{"compound": "BH3 adsorbed on Ir(211) with an F precoverage of 14.6 nm⁻²", "system": "1.09 nm² surface supercell", "method": "rev-vdW-DF2", "remark": "this method missed its lab check on clean surfaces; the layer rearranges into a higher form than its reference, and a lower one may exist; an adsorbed state may be short-lived; the layer has a lower arrangement that the search missed", "shift in adsorption energy vs. the clean surface (positive if weaker) [eV]": 0.74}
{"compound": "RuCl2(CO)3 adsorbed on Ru(0001) precovered with 7.9 CO per nm²", "system": "1.02 nm² cell", "method": "optB88-vdW//rev-vdW-DF2", "remark": "the same calculation in rev-vdW-DF2 missed its lab check on clean surfaces; an adsorbed state may be short-lived; it may split as it lands", "shift in adsorption energy vs. the clean surface (positive if weaker) [eV]": 2.38}
{"compound": "SiH3SiH2 on Ru/Si-terminated CsCl-type RuSi(110) precovered with 12.3 O atoms per square nanometre", "system": "0.97 nm² surface supercell", "method": "r²SCAN+rVV10//rev-vdW-DF2", "remark": "the same calculation in rev-vdW-DF2 missed its lab check on clean surfaces; the surface itself rearranges; the layer rearranges into a lower form than its reference; a bond is so stretched that an adsorbate may be little more than its pieces; an adsorbed state may be short-lived; the search may have missed a lower arrangement of the layer; may include a further rebuilding of the surface; the clean surface was searched harder than the layer", "shift in adsorption energy vs. the clean surface (positive if weaker) [eV]": 2.19}
{"compound": "Ru(acac)2(CO)2 adsorbed on Al-terminated RuAl(100) precovered with 14.9 Al per nm²", "system": "1.61 nm² cell, acac: acetylacetonate", "method": "optB88-vdW//rev-vdW-DF2", "remark": "the same calculation in rev-vdW-DF2 missed its lab check on clean surfaces; the program warned about an electronic state; an adsorbed state may be short-lived; the layer is metastable; the clean surface was searched harder than the layer; it binds differently on the clean surface", "shift in adsorption energy vs. the clean surface (positive if weaker) [eV]": 3.07}
{"compound": "Al(CH3)3 adsorbed on the Rh(111) surface with 1.9 preadsorbed acetylacetonate ligands per nm²", "system": "1.57 nm² cell, acac: acetylacetonate", "method": "RPBE//rev-vdW-DF2", "remark": "the same calculation in rev-vdW-DF2 missed its lab check on clean surfaces; an adsorbed state may be short-lived; the clean surface's cell may differ in width", "shift in adsorption energy vs. the clean surface (positive if weaker) [eV]": 0.76}
{"compound": "AlH(CH3) adsorbed on (110)-oriented, Al/Ir-terminated IrAl after prior adsorption of 7.8 CH3 per nm²", "system": "1.02 nm² surface supercell", "method": "RPBE//rev-vdW-DF2", "remark": "the same calculation in rev-vdW-DF2 missed its lab check on clean surfaces; the surface itself rearranges; the layer rearranges into a higher form than its reference, and a lower one may exist; a bond is so stretched that an adsorbate may be little more than its pieces", "shift in adsorption energy vs. the clean surface (positive if weaker) [eV]": 2.40}
{"compound": "NbF5* on NbSi2(10-12) (Si-terminated) with 7.8 Cl per nm² pre-adsorbed", "system": "1.53 nm² surface supercell", "method": "optB88-vdW//rev-vdW-DF2", "remark": "the same calculation in rev-vdW-DF2 missed its lab check on clean surfaces; the surface itself rearranges; the layer rearranges into a lower form than its reference; a ligand has nearly left the adsorbed molecule; the layer has a lower arrangement that the search missed; it binds differently on the clean surface", "shift in adsorption energy vs. the clean surface (positive if weaker) [eV]": 0.14}
{"compound": "TaBr5* on Al-terminated Al3Ta(110) precovered by CH3* at 7.2 nm⁻²", "system": "1.4 nm² surface supercell", "method": "r²SCAN+rVV10//rev-vdW-DF2", "remark": "the same calculation in rev-vdW-DF2 missed its lab check on clean surfaces; an adsorbed state may be short-lived; the layer has a lower arrangement that the search missed; it binds differently on the clean surface", "shift in adsorption energy vs. the clean surface (positive if weaker) [eV]": 2.03}
{"compound": "Cu(acac)2 adsorbed on Al-terminated θ-CuAl2(001) precovered with 1.6 acac per nm²", "system": "1.83 nm² cell, acac: acetylacetonate", "method": "rev-vdW-DF2", "remark": "this method missed its lab check on clean surfaces; the surface itself rearranges; the layer rearranges into a higher form than its reference, and a lower one may exist; an adsorbed state may be short-lived; it may split as it lands; the clean surface was searched harder than the layer", "shift in adsorption energy vs. the clean surface (positive if weaker) [eV]": 0.52}
{"compound": "MoCl4 on Si-terminated tetragonal MoSi2(112) in the presence of preadsorbed iodine (5.6 × 10¹⁴ atoms/cm²)", "system": "1.24 nm² surface supercell", "method": "rev-vdW-DF2", "remark": "this method missed its lab check on clean surfaces; the surface itself rearranges; the layer rearranges into a higher form than its reference, and a lower one may exist; it may split as it lands; the search may have missed a lower arrangement of the layer", "shift in adsorption energy vs. the clean surface (positive if weaker) [eV]": 2.00}
{"compound": "SiH3CH3 adsorbed on Ni-terminated δ-Ni2Si(100) (axes b < a < c) precovered with 5.7 Cl per nm²", "system": "1.05 nm² cell", "method": "r²SCAN+rVV10//rev-vdW-DF2", "remark": "the same calculation in rev-vdW-DF2 missed its lab check on clean surfaces; it may split as it lands", "shift in adsorption energy vs. the clean surface (positive if weaker) [eV]": 0.31}
{"compound": "SiH2I2 on acac-precovered (3.4 nm⁻²) Si-terminated CoSi2(111)", "system": "1.49 nm² cell, acac: acetylacetonate", "method": "optB88-vdW//rev-vdW-DF2", "remark": "the same calculation in rev-vdW-DF2 missed its lab check on clean surfaces; the surface itself rearranges; the layer rearranges into a lower form than its reference; the layer has a lower arrangement that the search missed; the clean surface's cell may differ in width", "shift in adsorption energy vs. the clean surface (positive if weaker) [eV]": 0.19}
{"compound": "SiH3Cl adsorbed on Si-terminated TaSi2(10-12) precovered with 15.7 F per nm²", "system": "1.53 nm² cell", "method": "RPBE//rev-vdW-DF2", "remark": "the same calculation in rev-vdW-DF2 missed its lab check on clean surfaces; the surface itself rearranges; the layer rearranges into a lower form than its reference; an adsorbed state may be short-lived; it may split as it lands; the layer has a lower arrangement that the search missed; the search may have missed a lower arrangement of the layer; may include a further rebuilding of the surface; it binds differently on the clean surface", "shift in adsorption energy vs. the clean surface (positive if weaker) [eV]": 0.34}
{"compound": "COOH adsorbed on Mo(321) precovered with 2.4 (Cp) per nm²", "system": "1.67 nm² cell", "method": "RPBE//rev-vdW-DF2", "remark": "the same calculation in rev-vdW-DF2 missed its lab check on clean surfaces; the layer has a lower arrangement that the search missed; the clean surface's cell may differ in width", "shift in adsorption energy vs. the clean surface (positive if weaker) [eV]": 0.62}
{"compound": "SiH3CH3 adsorbed on Ni/Si-terminated NiSi(111) precovered with 1.9 Me-amd per nm²", "system": "1.54 nm² cell, Me-amd: N,N'-dimethylacetamidinate", "method": "rev-vdW-DF2", "remark": "this method missed its lab check on clean surfaces; the clean surface's cell may differ in width", "shift in adsorption energy vs. the clean surface (positive if weaker) [eV]": 0.00}
{"compound": "atomic I adsorbed on Co/Si-terminated CoSi(100) precovered with 0.6 iPr-dad per nm²", "system": "1.56 nm² cell, iPr-dad: 1,4-diisopropyl-1,4-diazabutadiene", "method": "rev-vdW-DF2", "remark": "this method missed its lab check on clean surfaces; the clean surface's cell may differ in width", "shift in adsorption energy vs. the clean surface (positive if weaker) [eV]": -0.19}